| Formula | Theory | Remark | Result |
|---|---|---|---|
| Sc₅Sn₃ contact on ZnO(101̄0) | r²SCAN with HSE06 band edges | this method failed its lab check | electron injection barrier -0.17 eV; hole injection barrier 2.67 eV |
| hexagonal Ti₂AlC(0001) on a trigonal NiTe₂(0001) substrate | r²SCAN+rVV10 | - | interfacial work of separation 2.92 J/m²; shortest interatomic distance across the interface 2.62 Å; Φ(Ti₂AlC) − Φ(NiTe₂) 0.03 eV |
| Pnma Ni2Ge(100) on Pm-3m ThTe(110) | r²SCAN+rVV10 | - | interfacial work of separation 2.62 J/m²; shortest interatomic distance across the interface 2.41 Å; Φ(Ni₂Ge) − Φ(ThTe) 2.11 eV |
| P4/mmm FePd(100) on P-4m2 InGaSb2(100) [zincblende (110)] | r²SCAN+rVV10 | - | shortest interatomic distance across the interface 2.52 Å; interface dipole barrier -0.03 eV |